First-principles data

r²SCAN+rVV10 run on Ca3Mg2As3 (P63/mcm), (10-12) surface finished: surface energy = 0.66 J/m2
r²SCAN run on Ni5GaTe2 (I4/mmm), (001) surface finished: surface energy = 0.06 J/m2
r²SCAN run on ZnPdRuTe (P-4m2, No. 115), (001) surface plane finished: surface energy = 0.07 J/m2
r²SCAN run on GaNiGe (R-3m, No. 166), (0001) surface plane, treated as non-magnetic finished: surface energy = 0.93 J/m2
r²SCAN run on Ni2Co7 (P-31m, No. 162), (2-1-12) surface plane finished: surface energy = 2.54 J/m2
GGA-PBEsol run on MgZnAlO2(BO3) (Pbam), (001) surface finished: surface energy = 1.08 J/m2
r²SCAN+rVV10 run on Cr3Al4Cd2Te12 (C2/m, No. 12), (001) surface plane finished: surface energy = 0.12 J/m2
r²SCAN+rVV10 run on Ga3Mo3Si2As (C2, No. 5), (110) surface plane finished: surface energy = 2.07 J/m2
r²SCAN run on Fe4Co3Si (R-3m), (11-20) surface finished: surface energy = 2.51 J/m2
r²SCAN+rVV10 run on BeZn2HgTe4 (P-42m, No. 111), (001) surface plane finished: surface energy = 0.51 J/m2
r²SCAN run on corundum-type gallium oxide, (0001) surface plane finished: surface energy = 1.23 J/m2
r²SCAN+rVV10 run on YHoLi2Te4 (P3m1, No. 156), (01-14) surface plane finished: surface energy = 0.47 J/m2